Computed values

tetragonal Ta2AuAl [I4/mmm], (100) surface plane, 3.9 Å thick
functional: PBEsol
work function: 4.2 eV